r2SCAN+rVV10//rev-vdW-DF2 gives the reaction CoCp(CO)2* → Co(cyclo[CCHCHCHCH])(CO)2* + H* on Si-terminated CoSi2(111) precovered with 5.4 CH3 per nm² (slab area 1.49 × 10⁻¹⁴ cm² per cell) (remark: the same calculation in rev-vdW-DF2 missed its lab check on clean surfaces' barriers; the surface itself rearranges; it binds differently on the clean surface) a TS energy shift, covered minus clean surface, gas-referenced of 0.78 eV.
r2SCAN+rVV10//rev-vdW-DF2 predicts that the reaction Cu(dmap)2* → Cu(CH3N(CH3)CH2CH(CH2)O)(dmap)* + H* on Al-terminated θ-CuAl2(001) precovered with 1.6 dmap per nm² (1.83 nm² cell, dmap: 1-dimethylamino-2-propoxide) (remark: the same calculation in rev-vdW-DF2 missed its lab check on clean surfaces' barriers; the surface itself rearranges; the layer rearranges into a higher form than its reference, and a lower one may exist; it binds differently on the clean surface) has a TS energy shift, covered minus clean surface, gas-referenced of 1.80 eV.
rev-vdW-DF2 predicts that H2* → 2 H* on silicon-terminated Mo3Si(110) precovered with 8.9 chlorine atoms per square nanometre (slab area 1.35 × 10⁻¹⁴ cm² per cell) (remark: this method missed its lab check on clean surfaces' barriers; the saddle has no imaginary mode on a rigid slab; the saddle is mainly another motion than the bond's breaking; it binds differently on the clean surface) has a TS energy shift, covered minus clean surface, gas-referenced of 0.60 eV.
r2SCAN+rVV10//rev-vdW-DF2 predicts that the reaction Rh(acac)(cod)* → Rh(CH3C(O)CHC(CH2)O)(cod)* + H* on Rh(211) precovered with 11.2 B per nm² (1.78 nm² cell, acac: acetylacetonate, cod: 1,5-cyclooctadiene) (remark: the same calculation in rev-vdW-DF2 missed its lab check on clean surfaces' barriers; the surface itself rearranges; the clean surface was searched harder than the layer; the slab's lower magnetic state isn't used; it binds differently on the clean surface) has a TS energy shift, covered minus clean surface, gas-referenced of 0.84 eV.
RPBE//rev-vdW-DF2 gives CH3CH2I(ads) → CH3CHI(ads) + H(ads) on Ru(0001) at a CO precoverage of 9.8 nm⁻² (slab area 1.02 × 10⁻¹⁴ cm² per cell) (remark: the clean surface's value is doubtful; further bonds break past the saddle) a TS energy shift, covered minus clean surface, gas-referenced of 2.01 eV.
optB88-vdW//rev-vdW-DF2 predicts that H2* → 2 H* on aluminum/iridium-terminated IrAl(110) precovered with 4.9 iodine atoms per square nanometre (slab area 1.02 × 10⁻¹⁴ cm² per cell) (remark: the same calculation in rev-vdW-DF2 missed its lab check on clean surfaces' barriers; the clean surface's value is doubtful; it binds differently on the clean surface) has a TS energy shift, covered minus clean surface, gas-referenced of 1.00 eV.
RPBE//rev-vdW-DF2 gives the reaction Ir(EtCp)(chd)* + H* → Ir(chd)* + EtCpH* on Ir(211) precovered with 5.5 H per nm² (1.82 nm² cell, EtCpH: 1-ethylcyclopentadiene, chd: 1,3-cyclohexadiene) (remark: the clean surface's cell may differ in width; the clean surface's value is doubtful) a TS energy shift, covered minus clean surface, gas-referenced of 0.93 eV.
r2SCAN+rVV10//rev-vdW-DF2 predicts that the reaction ScCp2Cl* → Sc(cyclo[CCHCHCHCH])CpCl* + H* on Al/Sc-terminated Al3Sc(111) precovered with 2.5 (Cp) per nm² (slab area 2.03 × 10⁻¹⁴ cm² per cell) (remark: the same calculation in rev-vdW-DF2 missed its lab check on clean surfaces' barriers; the surface itself rearranges) has a TS energy shift, covered minus clean surface, gas-referenced of 1.01 eV.